First-principles data

gallium arsenide, As_Ga-H_i, charge 0, spin 1/2, about C3v symmetry, nucleus: As with 1 H at 1.56 Å and 3 As at 2.52 Å, part of the defect, 2.52 Å from the atom with the most spin by PBEsol on HSE06 geometries (remark: this charge is never the stable one; the isotropic part lacks core polarization; in a test radical the isotropic part was over 25% off the all-electron value) -> ⁷⁵As isotropic hfcc 2226 MHz, axial component T of the As-75 hyperfine tensor (A∥ = a_iso + 2T) 15.8 MHz